Computed values

r2SCAN+rVV10 gives benzaldehyde adsorbed on a-Si3N4 with 4.3 NH2/nm² and 4.3 NH/nm² (simulation cell cross-section 1.16 nm²) (remark: one patch of a glass that a learned potential made; the slab has a lower form) a nearest-neighbor distance from the molecule's O to surface H of 2.09 angstrom and a Q_Bader(adsorbate) of -0.05 e.